Computed values

Crystal, Space group, Case, Functional, Remark, Result, measured
LuTaS4, C2/c, +0.5% uniaxial strain along [001], HSE06 hybrid DFT, -, longest distance from Lu to its first shell of neighbours 2.865 Å; mean transverse strain -0.156 %, -
GdSnN, P4/nmm, -, WC, -, net magnetic moment 2.2 μB/atom, -
hafnium silicide Hf3Si2, P4/mbm, +1% (001) biaxial strain, MS-PBEl, -, volume 18 Å³/atom, -
lanthanum bismuth gallium oxide LaBiGa2O6, R3, -, r2SCAN+D3(BJ)-ATM, -, static dielectric constant 41, -
Si5C, P3m1, external pressure of 6 GPa, r2SCAN meta-GGA, -, lowest optical phonon at the zone centre (negative if imaginary) 101.4 cm⁻¹, -
beryllium cadmium zinc telluride BeCd3ZnTe5, R3m, -, DFT (PBEsol), without LO-TO splitting, highest zone-center phonon frequency 462 cm-1, -
BaCuAl3 intermetallic, I4mm, -, PET-OMat-S (machine-learned potential), -, formation energy -0.2 eV/atom, -
barium hafnium zirconium oxide Ba3HfZr2O9, P-3m1, -, DFT (PBEsol), doubtful, hole mass (harmonic mean over directions) 1.225 m_e, -
Sr3La3P3TeSe2, Cm, -, DFT (PBEsol), -, hole mass (harmonic mean over directions) 0.583 m_e; shear modulus (Hill average) 33.90 GPa; Young's modulus (Hill average) 84.49 GPa; highest zone-centre vibration of the computed cell 255.3 cm⁻¹; energy of mixing from SrLaPSe and SrLaPTe in the R3m structure 8.353 meV/atom; Poisson's ratio (Hill average) 0.246, -
TaNbPdNi intermetallic, P4mm, -, OFR2, -, volume 15 Å³/atom, -
CaAg2 intermetallic, Imma, +3% (010) biaxial strain, MACE-MPA-0 (machine-learned potential), -, "energy relative to the unstrained cell 12.23 meV/atom; mean in-plane stress, positive in tension 2.603 GPa", -
GeBiTe3, R-3, -, HSE12s, -, theoretical band gap 0.5 eV, -
magnesium metasilicate, R3c, external pressure of 1.5 GPa, r2SCAN meta-GGA, -, lowest optical phonon at the zone centre (negative if imaginary) 289.7 cm⁻¹; mean lattice thermal conductivity at 300 K 22.46 W/(m K); lattice thermal conductivity across the c axis at 300 K 22.73 W/(m K); lattice thermal conductivity along the c axis at 300 K 21.94 W/(m K); mean lattice thermal conductivity at 300 K with a single isotope of each element 22.84 W/(m K), "MgSiO3 (enstatite, Pbca) at ambient pressure: thermal conductivity = 4.34 W/(m K) (293 K), thermal conductivity = 4.5 W/(m K) (298 K, average of literature measurements, mostly 20-35 C)"
La4SnSe2S, I4/mmm, -, DFT-LDA, -, density of states within about 0.4 eV of the Fermi level 0.500 states/eV per atom, -
AlB3NAs3, Pm, -, DFT-LDA, -, density of states within about 0.2 eV of the Fermi level 0.227 states/eV per atom, -
MoGeSi, P4/mmm, -, r2SCAN meta-GGA, -, "density of states within about 0.2 eV of the Fermi level 0.102 states/eV per atom; Drude plasma energy (mean over directions) 2.159 eV; Drude plasma energy (in the basal plane) 1.988 eV; Drude plasma energy (along c) 2.466 eV; resistivity times mean free path, ρλ (mean over directions) 61.56 10⁻¹⁶ Ω m²; resistivity times mean free path, ρλ (in the basal plane) 67.81 10⁻¹⁶ Ω m²", -